Computed values

| formula | space group | functional | result |
|---|---|---|---|
| Ti2MoSi6 | C222 | r2SCAN | electrons per atom (filled shells, Ti 3d) 3.2; band centre from the Fermi level (filled shells, Ti 3d) -2.07 eV; electrons per atom (filled shells, Mo 4d) 5.6; band centre from the Fermi level (filled shells, Mo 4d) -2.99 eV; electrons per atom (filled shells, Si 3p) 2.7; band centre from the Fermi level (filled shells, Si 3p) -4.34 eV |
| VO$_{3}$H | No. 11 | r2SCAN+rVV10 | hole density of states mass 11 m_e; effective density of valence states at 300 K 9.3e+20 per cm³; distance to the next valence band 0.00 eV |
| LiInTeS | No. 9 | r2SCAN+rVV10 shifted to the HSE06 gap | computed onset above band gap 0.08 eV; onset of direct absorption at 10 per μm 3.07 eV; direct absorption at 589 nm 0.00 per μm; efficiency of an ideal solar cell 0.5 μm thick by direct absorption 12.1 % |
| ZrPd$_{4}$Au$_{3}$ | No. 139 | r2SCAN | mean Bader basin volume (Zr) 12.3 Å³; mean Bader basin volume (Pd) 16.2 Å³; mean Bader basin volume (Au) 18.3 Å³ |
| Ti$_{5}$Sn$_{2}$N$_{3}$ | No. 166 | r2SCAN | volume 13.3 Å³/atom |
| GdBi$_{4}$O$_{8}$ | No. 8 | HSE06 | hole mass in the heaviest direction 8.2 m_e; hole density of states mass 2.2 m_e; effective density of valence states at 300 K 8e+19 per cm³ |
| C$_{5}$H$_{10}$N$_{7}$NaO$_{2}$ | No. 2 | r2SCAN+rVV10 | elastic constant (C45) -2.8 GPa; elastic constant (C46) 1.1 GPa; elastic constant (C56) -2.2 GPa |
| Ba$_{2}$RuO$_{5}$(OH) | No. 8 | r2SCAN shifted to the HSE06 gap | computed onset above band gap 0.00 eV; onset of direct absorption at 10 per μm 2.29 eV; direct absorption at 589 nm 1.3 per μm; efficiency of an ideal solar cell 0.5 μm thick by direct absorption 29.8 % |
| ScHfW$_{4}$ | No. 216 | r2SCAN | interband ε2 (3 eV) 17; interband ε2 (5 eV) 9.8 |
| Fr$_{2}$Hg$_{3}$Po$_{2}$ | No. 12 | r2SCAN+rVV10 | computed band gap 0.00 eV |
| Sr2Pd3As3 | Immm | r2SCAN | colour CIELAB (L*) 70; colour CIELAB (a*) 4; colour CIELAB (b*) 2; colour CIELAB (C*) 4 |
| RbPaCl$_{5}$ | No. 15 | r2SCAN+rVV10 | nearest neighbours (Pa–Cl) 2.58 Å; nearest neighbours (Rb–Cl) 3.26 Å |